First-principles data

alpha-Al2O3 (space group R-3c), Ta on Al's site, charge -1, spin 3/2, about C3 symmetry, nucleus: Al with 6 O at 1.81 to 1.98 Å, 3.55 Å from the atom with the most spin, mean of 3 alike by PBEsol on HSE06 geometries (remark: the isotropic part lacks core polarization) -> isotropic component of the aluminum-27 hyperfine interaction 10.9 MHz, b(²⁷Al) = (A∥ − A_iso)/2 0.57 MHz
wurtzite AlN, scandium–oxygen defect pair (Sc_Al–O_N), charge 0, spin 1/2, about C1 symmetry, nucleus: Al with 4 N at 1.87 to 1.90 Å, 5.28 Å from the atom with the most spin by DD-PBE0 on HSE06 geometries (remark: the isotropic part lacks core polarization) -> isotropic component of the aluminum-27 hyperfine interaction 29.8 MHz, b(²⁷Al) = (A∥ − A_iso)/2 1.48 MHz